First-principles data

When a (110) slab of tetragonal Hf4CuZn (P4/mmm) (slab thickness = 8.9 Å) is calculated with DFT (PBEsol), the E_surf is 2.1 J/m2.

We ran DFT (PBEsol) on a (001) slab of orthorhombic CaPb4S5 (Immm) (slab thickness = 10.4 Å) and found that its E_surf is 0.6 J/m2.

When the (100) surface of FePt4Ni3 (I4/mmm) (3.8 Å film) is calculated with r2SCAN meta-GGA, the E_surf is 2.3 J/m2.

When the (001) surface of VNbO4 (C2/m) (18.7 Å film) is calculated with HSE06 hybrid DFT, the E_surf is 0.7 J/m2.

We ran DFT-LDA on a (110) slab of cubic MgRuIrGe (F-43m) (slab thickness = 6.4 Å) (remark: doubtful: it includes the strain energy of another functional's geometry) and found that its E_surf is 2.1 J/m2.

We ran DFT (PBEsol) on the (11-20) surface of InAlPSb (P3m1) (6.3 Å film) and found that its E_surf is 0.5 J/m2.

When the (100) surface of KHBr2 (I4/mcm) (14.5 Å film) is calculated with HSE06 hybrid DFT, the E_surf is 0.1 J/m2.

When a (10-10) slab of hexagonal Ba2Pt3Zn6 (P-62m) (slab thickness = 20.3 Å) is calculated with r2SCAN+SOC (remark: doubtful: it includes the strain energy of another functional's geometry), the E_surf is 0.7 J/m2.

We ran vdW-DF3-opt2 on the (10-10) surface of Sc3Pt4In (R-3m) (6.6 Å film) (remark: doubtful: it includes the strain energy of another functional's geometry) and found that its E_surf is 1.6 J/m2.

When the (11-20) surface of CaCuZnAl (R3m) (4.2 Å film) is calculated with DFT (PBEsol), the E_surf is 1.1 J/m2.

We ran HSE06 hybrid DFT on a (11-20) slab of rhombohedral Si4C (R-3m) (slab thickness = 7.0 Å) (remark: doubtful: it includes the strain energy of another functional's geometry) and found that its E_surf is 1.1 J/m2.

When the (110) surface of LiLuNiGe (F-43m) (6.5 Å film) is calculated with DFT (PBEsol), the E_surf is 1.1 J/m2.

When a (100) slab of tetragonal Nb8Co (I4/mmm) (slab thickness = 14.4 Å) is calculated with DFT (PBEsol), the E_surf is 2.8 J/m2.

We ran optB88-vdW on a (100) slab of monoclinic LaRhSi2 (P21/m) (slab thickness = 8.8 Å) (remark: doubtful: it includes the strain energy of another functional's geometry) and found that its E_surf is 1.3 J/m2.

When the (101) surface of TiW2 (I4/mmm) (11.9 Å film) is calculated with r2SCAN meta-GGA, the E_surf is 3.2 J/m2.

When the (100) surface of Pb5STe4 (C2/m) (12.9 Å film) is calculated with HSE06 hybrid DFT, the E_surf is 0.3 J/m2.

We ran DFT (PBEsol) on a (010) slab of orthorhombic ZrPtGe (Pnma) (slab thickness = 7.9 Å) and found that its E_surf is 2.2 J/m2.

When a (001) slab of tetragonal VPd2NiGe2 (P-4m2) (slab thickness = 6.6 Å) is calculated with DFT (PBEsol), the E_surf is 0.9 J/m2.

We ran PET-OMat-S (machine-learned potential) on a (010) slab of monoclinic BaYCuSe3 (P21/m) (slab thickness = 6.1 Å) and found that its E_surf is 0.6 J/m2.

We ran PET-MAD-S 1.6 (machine-learned potential) on a (11-20) slab of rhombohedral LaPdAuIn (R3m) (slab thickness = 4.7 Å) and found that its E_surf is 1.0 J/m2.

We ran DFT (PBEsol) on a (110) slab of tetragonal TiNb2 (I4/mmm) (slab thickness = 11.5 Å) and found that its E_surf is 2.1 J/m2.

When a (110) slab of tetragonal MgSc3Fe2 (P4/mmm) (slab thickness = 11.0 Å) is calculated with DFT (PBEsol), the E_surf is 1.6 J/m2.

When the (110) surface of Ru3RhAl4 (P4/mmm) (4.2 Å film) is calculated with HSE06 hybrid DFT (remark: doubtful: it includes the strain energy of another functional's geometry), the E_surf is 2.6 J/m2.

When a (100) slab of tetragonal ZrNb2N (P4/nmm) (slab thickness = 8.2 Å) is calculated with PET-MAD-S 1.6 (machine-learned potential), the E_surf is 2.6 J/m2.

We ran r2SCAN meta-GGA on the (311) surface of NbMo (Fd-3m) (7.7 Å film) and found that its E_surf is 3.1 J/m2.

We ran HISS on the (100) surface of Bi2S2Se (Immm) (12.2 Å film) (remark: doubtful: it includes the strain energy of another functional's geometry) and found that its E_surf is 0.2 J/m2.

When a (100) slab of tetragonal SrIr2Si2 (P4/nmm) (slab thickness = 8.3 Å) is calculated with HSE06 hybrid DFT (remark: doubtful: it includes the strain energy of another functional's geometry), the E_surf is 1.4 J/m2.

We ran TM on a (100) slab of tetragonal LaIr2SnSb (P4/nmm) (slab thickness = 4.4 Å) (remark: doubtful: it includes the strain energy of another functional's geometry) and found that its E_surf is 1.2 J/m2.

We ran rigid-ion Morse (force field) on a (10-11) slab of ilmenite-type zinc metastannate (slab thickness = 17.5 Å) and found that its E_surf is 2.5 J/m2.

When a (100) slab of alpha-thorium(IV) chloride (slab thickness = 12.9 Å) is calculated with PET-OMat-S (machine-learned potential), the E_surf is 0.1 J/m2.

We ran MS-B86bl on a (110) slab of tetragonal In2SbTe (P4/mmm) (slab thickness = 6.1 Å) (remark: doubtful: it includes the strain energy of another functional's geometry) and found that its E_surf is 0.2 J/m2.

When a (11-20) slab of trigonal CsCaInBr6 (P312) (slab thickness = 3.6 Å) is calculated with HSE06 hybrid DFT, the E_surf is 0.1 J/m2.